First-principles data

Compound	Symmetry	Theory	εs
AlSiO3	P-31m	PBEsol	7.1